Calculated properties

Formula, Space group, Method, Remark, Result
SiPSe, No. 4, r²SCAN+rVV10, -, V/N 23.6 A^3/atom
Ba7LaZn4W4O24, No. 215, DFT (r2SCAN), the magnetic order is undecided, magnetic moment 0.02 μ_B/atom